crystal & space group & functional & result \\
\hline
Gd3YO6 & Cmc21 & DFT (r2SCAN) & 2p-projected electron count per O site in the occupied bands 4.9; VBM-referenced center of mass of the occupied O 2p partial DOS -1.63 eV \\
intermetallic Ni$_{5}$Rh$_{6}$Ga & Immm & DFT (r2SCAN) & 4p-projected electron count per Ga site in the occupied bands 2.3; centre of gravity of the occupied Ga 4p states with respect to the Fermi energy -4.07 eV \\
intermetallic MnAgAuGa & P-4m2 & DFT (r2SCAN) & 4s-projected electron count per Ga site in the occupied bands 1.4; centre of gravity of the occupied Ga 4s states with respect to the Fermi energy -7.00 eV; 4p-projected electron count per Ga site in the occupied bands 2.9; centre of gravity of the occupied Ga 4p states with respect to the Fermi energy -3.72 eV \\
nickel phosphide (Ni$_{3}$P) & Pnma & DFT (r2SCAN) & 3d-projected electron count per Ni site in the occupied bands 8.9; centre of gravity of the occupied Ni 3d states with respect to the Fermi energy -2.17 eV; 3p-projected electron count per P site in the occupied bands 3.8; centre of gravity of the occupied P 3p states with respect to the Fermi energy -6.18 eV \\
scandium gold gallium oxide (Sc$_{4}$AuGaO) & Cmcm & DFT (r2SCAN) & 3d-projected electron count per Sc site in the occupied bands 1.8; centre of gravity of the occupied Sc 3d states with respect to the Fermi energy -2.14 eV; 5d-projected electron count per Au site in the occupied bands 9.5; centre of gravity of the occupied Au 5d states with respect to the Fermi energy -5.31 eV; 4s-projected electron count per Ga site in the occupied bands 1.3; centre of gravity of the occupied Ga 4s states with respect to the Fermi energy -6.49 eV \\
barium cobalt silicide (BaCo$_{2}$Si$_{2}$) & I4/mmm & DFT (r2SCAN) & 5p-projected electron count per Ba site in the occupied bands 6.0; centre of gravity of the occupied Ba 5p states with respect to the Fermi energy -13.55 eV; 3d-projected electron count per Co site in the occupied bands 8.1; centre of gravity of the occupied Co 3d states with respect to the Fermi energy -2.04 eV; 3p-projected electron count per Si site in the occupied bands 3.2; centre of gravity of the occupied Si 3p states with respect to the Fermi energy -3.10 eV \\
lanthanum zinc germanide (La$_{2}$Zn$_{3}$Ge$_{4}$) & Cmce & DFT (r2SCAN) & 4s-projected electron count per Ge site in the occupied bands 1.5; centre of gravity of the occupied Ge 4s states with respect to the Fermi energy -8.21 eV; 4p-projected electron count per Ge site in the occupied bands 3.1; centre of gravity of the occupied Ge 4p states with respect to the Fermi energy -2.48 eV \\
ScZrAl2 & Pmma & DFT (r2SCAN) & 3d-projected electron count per Sc site in the occupied bands 1.9; centre of gravity of the occupied Sc 3d states with respect to the Fermi energy -1.60 eV; 4d-projected electron count per Zr site in the occupied bands 3.2; centre of gravity of the occupied Zr 4d states with respect to the Fermi energy -1.82 eV; 3p-projected electron count per Al site in the occupied bands 2.4; centre of gravity of the occupied Al 3p states with respect to the Fermi energy -2.62 eV \\